| Compound | Space group | Case | Functional | Remark | Result |
|---|---|---|---|---|---|
| nitrogen-containing SiO2 on the (110) surface of silicon | - | model's 5 Si atoms bonded to three Si and one N in the Si in a stack | PBEsol on HSE06 geometries | atoms' shifts narrowly missed their lab check; one small model of the interface; the frozen core made Si's shifts 12% too large in test molecules | average Si 2p binding-energy shift in the initial-state approximation, referenced to the mean of the interior Si atoms 0.28 eV; minimum Si 2p binding-energy shift in the initial-state approximation, referenced to the mean line inside the silicon -0.11 eV; upper end of the range of initial-state Si 2p BE shifts from the mean line inside the Si 0.75 eV |
| ZnInGaO4 | R3m | B on In's site | hybrid DFT (HSE06) | this charge state isn't settled | dNN(B–O) at q = +3 1.48 Å; off-center displacement of B (charge state +3) 0.76 Å |